First-principles data

crystal  case  method  remark  Bader charge of O (ground state) [e]  Bader charge of O (with the core hole, counting its charge) [e]  range of the initial-state O 1s shifts over the like atoms (highest less lowest) [eV]
hydroxylated m-HfO₂(001) at a bridging OH coverage of 7.6 nm⁻²  surface O atom (bonded to 2 Hf, and to Hf of the adsorbate; 0.5 Å below the adsorbate-free surface's top heavy atom; one of 2 alike) beside the adsorbed product of the step O-H* + (O)2HfCl2* → (O)3HfCl* + HCl (earlier: HfCl4 binds at O-H and loses Cl as HCl, then the grafted group loses Cl as HCl to another O-H), adsorption density 0.95 nm⁻²  r2SCAN on r2SCAN+rVV10 geometries  the product may have lower forms  -1.30  -0.78  0.21